Within DFT-PBEsol, the neutral Mn vacancy in Heusler GaMnCo2 (Fm-3m, #225) (periodic cell with 32 atoms) is found to have a density of states within about 0.4 eV of the Fermi level of 0.920 states/eV per atom, a spin polarisation near the Fermi level of 36.73 %, a net spin moment of the cell of 27.66 μB and a largest spin moment on one atom of 2.579 μB.